Calculated properties

Within PET-MAD (a learned potential), the H jump between two O neighbors of Si⁴⁺ at a thick (001) Si/SiO₂ interface (structure D, charge state +1, around site 16, Si-O-Si = 131° and 139°) is found to have a formation energy referenced to the atom in crystalline Si and the host in the same charge state of -0.367 eV and a migration barrier height ΔE_m of 1.01 eV.